First-principles data

Task: estimate the r²SCAN+rVV10 result for orthorhombic Al3Ga4N4P3 in Imm2 (+3% uniaxial strain along [010]).
Answer: ΔE vs. the undeformed cell 7.734 meV per atom and uniaxial stress σ (positive in tension) 5.592 GPa